HSE06 on r²SCAN geometries run on amorphous InGaZnO4, Ga atom (bonded to 6 O; to 5 O without the defect; 2.60 Å from the defect) at interstitial H (charge -1; as a hydroxyl; nearest metals Zn at 2.2 Å, Ga at 2.2 Å, Ga at 2.6 Å, Zn at 2.8 Å and In at 3.1 Å) (remark: such values missed their lab check; a learned potential made the glass; metals trap two of the electrons, and in HSE06 such forms are almost never as stable as charge +1; includes a lasting rearrangement of the glass; the sign means little, as η is near 1) finished: quadrupole coupling C_Q of ⁷¹Ga = 14.0 MHz